According to HSE06, the Au-Sn compound Au4Sn3 (I4/mmm) has a volume of 21.8 Å³/atom.

At the r²SCANh level, BaAgAsO4 (Cmcm) shows a calculated smallest direct gap of 3.708 eV.

According to PET-OMAD-S (machine-learned potential), InAl2Ga3N6 (indium aluminum gallium nitride) (P1) has a volume of 11.7 Å³/atom.

According to PBEsol, ordered In0.75Al0.25Sb0.25As0.75 (Pmm2) has a lowest optical phonon at the zone centre (negative if imaginary) of 48.25 cm⁻¹.

At the PBEsol level, antiperovskite Ti3AlC (uniaxial strain ∥ [110]: +1.5%) shows a lowest optical phonon at the zone centre (negative if imaginary) of 221.6 cm⁻¹.

According to r2SCAN, NaCuHgSnSe4 (I-4) (+2.4% biaxial strain in the (110) plane, other dimensions held) (remark: without LO-TO splitting) has a highest zone-center phonon frequency of 205 cm-1.

According to r2SCAN, CsAu2Cl2I (P21/m) has a lowest optical phonon at the zone centre (negative if imaginary) of -56.77 cm⁻¹, a mean electronic relative permittivity of 4.493 and a long-wavelength refractive index (mean over directions) of 2.120.

At the r2SCAN level, the Nb-Mo-Ru-Cu compound Nb3Mo3RuCu (Pmm2) shows a density of states within about 0.2 eV of the Fermi level of 0.790 states/eV per atom.